DFT results

SnGe (space group F4̄3m, #216), ε_biax = +1.5% in the (001) plane
functional: PET-OMAD-S (machine-learned potential)
mean atomic volume: 28.9 Å^3/atom